Simulation summary

- cubic Sc3HfN4 (No. 221): PBEsol net spin moment 0.0 Bohr magnetons per atom
- orthorhombic YCdScO4 (No. 62): r2SCAN mass density 5.88 g/cm³, cohesive energy Ec 5.99 eV per atom
- Cs2PdSe16 (P-4b2): HSE06 calculated minimum vertical gap between the valence and conduction bands 1.81 eV
- triclinic Be2Ga4Sn2SiO14 (No. 1): HSE06 calculated minimum vertical gap between the valence and conduction bands 4.51 eV, mass density 5.91 g/cm³, signed distance to the hull of all other phases (positive above) 64 meV per atom
- orthorhombic lithium metaborate (No. 57), gap: HSE06, wavelength: 589, thickness: 500: r2SCAN with independent particles and HSE06's gap, at long wavelengths long-wavelength refractive index (IPA) 1.58, long-wavelength birefringence in the independent-particle approximation 0.096
- PdPtS2 (I4122), (102) surface: r2SCAN surface energy per unit area 1.0 J m-2
- monoclinic Mg2CdV2O8 (No. 14): HSE06 calculated energy gap 4.3 eV
- monoclinic Ca2Ru2O7 (No. 4): r2SCAN maximum local moment m_max 1.31 Bohr magnetons, net magnetization 0.00 T, energy gain of the FM state over the most stable alternative spin configuration -109 meV per magnetic atom
- tetragonal aluminum niobate (No. 109): r2SCANh calculated energy gap 3.5 eV
- monoclinic Li6Pd5As (No. 10), (2 0 -1) surface plane: r2SCAN work function 4.1 eV
- rhombohedral Ga3SiAs3 (No. 146): r2SCAN optical dielectric constant calculated with r2SCAN 11.97
- orthorhombic CoPtSi (No. 62): Meep, on r2SCAN image contrast of the mask's dense lines 97.6 %, mask-induced best-focus difference between two pitches 5.8 nm
- tetragonal HfCuSi (No. 139): r2SCAN, with independent particles 193 nm k value of the film 2.29, thin-film refractive index (n) at λ = 193 nm 2.01, absorber thickness for OD = 3 at λ = 193 nm 46 nm
- ZnPt2Te2 (R-3m): r2SCAN+D4 shear elastic modulus 34 GPa, E 87 GPa
- hexagonal V3MoN4 (No. 187): r2SCAN atomic volume 9 Å^3/atom
- cubic V3W (No. 223), (2 2 1) surface plane: r2SCAN work function 4.0 eV
- triclinic NH4K3Na3Tl3Be4InAlF22 (No. 1): HSE06 calculated minimum vertical gap between the valence and conduction bands 5.56 eV
- tetragonal In4SeS4 (No. 87): PBEsol mass density 5.46 g/cm³, signed distance to the hull of all other phases (positive above) 49 meV per atom, electronic DOS g(EF) 0.21 per eV per atom
- triclinic La4Sc3AlO12 (No. 2): r2SCAN optical dielectric constant calculated with r2SCAN 4.58
- tetragonal Sc4HfN5 (No. 87): r2SCAN bulk modulus B 227 GPa
- AlWO4 (C2/m): r2SCAN mass density 7.69 g/cm³, signed distance to the hull of all other phases (positive above) -16 meV per atom, cohesive energy Ec 6.53 eV per atom [measured: density 7.69 g/cm³ (single crystal)]
- Hg2Cd2ZnTe5 (I-4m2): r2SCAN+rVV10 formation energy per atom -0.4 eV per atom
- cubic LiBeSb (No. 216): r2SCAN+rVV10 mass density 4.54 g/cm³, signed distance to the hull of all other phases (positive above) -13 meV per atom, cohesive energy Ec 3.11 eV per atom
- orthorhombic KHI2 (No. 58): r2SCANh clamped-ion dielectric permittivity ε(∞) 2.77, lowest optical phonon frequency at Γ 8 cm^-1, maximum phonon frequency ω_max at Γ (with NAC) 1169 cm^-1